When the neutral V_{Hf} defect in a sheet of Hf2TaSe6 (supercell size: 27 atoms, reference: pure elements) is calculated with vdW-DF-cx (remark: doubtful: it includes the strain energy of another functional's geometry), the defect formation enthalpy ΔHf is 5.0 eV.
We ran DFT (PBEsol) on a neutral Pt vacancy in Rb2PtH4 in P42/mnm (56-atom cell, from the pure elements) and found that its defect formation enthalpy ΔHf is 2.8 eV.
When the neutral V_{Ta} defect (site 2 of 2) in HfTa3C4 in Cmmm (supercell size: 32 atoms, reference: pure elements) is calculated with DFT (r2SCAN), the defect formation enthalpy ΔHf is 5.0 eV.
When a neutral As vacancy (site 2 of 7) in In4Ga3As7 in P1 (28-atom cell, from the pure elements) is calculated with r2SCAN+D3(BJ) (remark: doubtful: it includes the strain energy of another functional's geometry), the defect formation enthalpy ΔHf is 3.2 eV.
When the neutral Al_{Sc} defect in ScPt6Al in P4/mmm (supercell size: 32 atoms, reference: pure elements) is calculated with DFT (PBEsol), the defect formation enthalpy ΔHf is 1.5 eV.
We ran MS-B86bl on the neutral V_{Sc} defect (site 3 of 3) in Sc4TeSe3 in Pmmm (supercell size: 32 atoms, reference: pure elements) (remark: doubtful: it includes the strain energy of another functional's geometry) and found that its defect formation enthalpy ΔHf is -0.1 eV.
We ran DFT (r2SCAN) on the neutral V_{La} defect (14-fold site) in La5Zn2Sn in I4/mcm (supercell size: 32 atoms, reference: pure elements) and found that its defect formation enthalpy ΔHf is 1.7 eV.
We ran hybrid DFT (HSE06) on the neutral Au_{i} defect in YAu2Ga2 in I4/mmm (supercell size: 25 atoms, reference: pure elements) (remark: doubtful: it includes the strain energy of another functional's geometry) and found that its defect formation enthalpy ΔHf is 1.1 eV.